DFT results

crystal; space group; system; functional; remark; result
magnesium silver antimonide; No. 119; under +1.2% of biaxial strain in the (001) plane; LDA; -; electronic DOS in a window of about ±0.4 eV centered on the Fermi energy 0.157 states/eV per atom
ordered TiSi0.5Ge0.5; No. 10; neutral missing silicon atom, 24-atom cell; GGA-PBE; -; electronic DOS in a window of about ±0.4 eV centered on the Fermi energy 0.756 states/eV per atom
In; Im-3m; -; vdW-DF-cx; doubtful; electronic DOS in a window of about ±0.4 eV centered on the Fermi energy 0.566 states/eV per atom
NbWSe4; No. 187; neutral interstitial copper, under -2.4% of biaxial strain in the (0001) plane, 24-atom cell; LDA; doubtful; electronic DOS in a window of about ±0.4 eV centered on the Fermi energy 0.324 states/eV per atom
Fe5PtNi4; P4/mmm; -; GGA-PBEsol; -; "electronic DOS in a window of about ±0.4 eV centered on the Fermi energy 0.795 states/eV per atom; spin polarisation in the vicinity of the Fermi level -39.25 %; maximum local spin moment 2.640 μ_B"
PdNb2Se5S; -; free-standing 2D crystal; PW91; -; electronic DOS in a window of about ±0.4 eV centered on the Fermi energy 0.207 states/eV per atom
ordered Sn0.125Ge0.25Si0.625; No. 156; antimony dopant on a germanium site (next to 1 Ge and 3 Si), 1 in 8; r²SCAN; -; electronic DOS in a window of about ±0.4 eV centered on the Fermi energy 0.155 states/eV per atom
cubic niobium-tin; -; arsenic dopant on a tin site, 1 in 8; GGA-PBEsol; -; electronic DOS in a window of about ±0.4 eV centered on the Fermi energy 1.084 states/eV per atom
ordered InP0.5Sb0.5; No. 160; selenium dopant on an antimony site, 1 in 7; GGA-PBE; doubtful; electronic DOS in a window of about ±0.4 eV centered on the Fermi energy 0.115 states/eV per atom
SnW2MoS8; No. 156; neutral missing sulfur atom (site 6 of 8), 36-atom cell; PBE+D3(BJ); -; electronic DOS in a window of about ±0.4 eV centered on the Fermi energy 0.164 states/eV per atom
CoNiGe2; No. 31; (100) slab, 6.8 Å film; BLYP; -; electronic DOS in a window of about ±0.4 eV centered on the Fermi energy 0.729 states/eV per atom
TiMoS2Se2; No. 187; neutral sulfur-on-selenium antisite defect, 24-atom cell; r²SCAN; doubtful; electronic DOS in a window of about ±0.4 eV centered on the Fermi energy 0.324 states/eV per atom
RuIrW2O10; No. 8; -; revPBE; -; electronic DOS in a window of about ±0.4 eV centered on the Fermi energy 0.233 states/eV per atom
Ti3W3Ir2; Pmm2; Ta substituting for W (site 1 of 2), 16.7% Ta; GGA-PBEsol; -; electronic DOS in a window of about ±0.4 eV centered on the Fermi energy 0.707 states/eV per atom
ordered Ba0.5Ca0.5Al2; No. 47; -; GGA-PBE; -; electronic DOS in a window of about ±0.4 eV centered on the Fermi energy 0.641 states/eV per atom
sodium iron arsenide; No. 129; hafnium dopant on a sodium site, 1 in 8; TPSS; -; "electronic DOS in a window of about ±0.4 eV centered on the Fermi energy 0.604 states/eV per atom; net spin magnetic moment per cell 0.000 μ_B; maximum local spin moment 2.080 μ_B"